First-principles data

## Ni3Bi2S2 (C2/m), r2SCAN structure, axes c < b < a
r2SCAN + SOC + Boltzmann transport with a constant relaxation time results
remark: the same calculation in r2SCAN missed its lab check on Hall coefficients for a constant mean free path
direction-averaged ordinary low-field Hall coefficient RH at 295 K (negative for electrons): -0.767 ×10⁻¹⁰ m³/C